Calculated properties

| formula | space group | system | method | remark | result |
|---|---|---|---|---|---|
| ScFeSi | P-62m | double counting: fixed, kelvin: 600 | PBEsol+DMFT at 600 K with a fixed double counting, paramagnetic | - | paramagnet's gap by DMFT 0.0 eV; mass enhancement by DMFT 2.30; electronic heat capacity coefficient γ by DMFT, per formula unit 27.2 mJ/(mol K²); paramagnet's largest lasting local moment along one axis by DMFT 1.20 μB; largest instantaneous local moment along one axis by DMFT 2.08 μB |
| Zr₄MnSi | P4/mcc | - | r2SCAN meta-GGA | - | volume 19.9 Å³/atom |
| Pd3C2 | P-31m | - | r2SCAN meta-GGA | the magnetic order is undecided | net moment 0.26 μB/atom |
| Al₃CrO₆ (10-14) surface | R-3 | - | r²SCAN+U | - | surface energy 1.83 J/m2 |
| TiSi₂N₄ | Pnma | - | r2SCAN meta-GGA | - | energy of formation -1.26 eV/atom |
| Ni₂FeO₂(BO₃) | Cmcm | - | r²SCAN+U | - | net moment 0.00 μB/atom |
| Y₃ThH₆ | R-3m | - | r²SCANh | - | density 6.01 g/cm³; energy above competing phases 24 meV/atom |
| BiGa₃O₆ | Pna2₁ | spin polarization neglected | r²SCAN+U+rVV10 | - | energy of formation -1.95 eV/atom |
| AgHg₆InSi₄O₄F₂₄ | P1 | - | r2SCAN meta-GGA | - | volume 12.2 Å³/atom |
| L12 Ni₃Ge | - | - | r2SCAN meta-GGA | - | density 9.37 g/cm³; energy above competing phases -37 meV/atom; cohesive energy 4.70 eV/atom; states at Fermi level 0.53 per eV per atom |
| SiAsS | P-1 | - | r²SCAN+rVV10 | - | bulk modulus 24 GPa |
| Lu2Ge2O7 | P41212 | (001) surface | r2SCAN meta-GGA | may be polar | surface energy 1.58 J/m2 |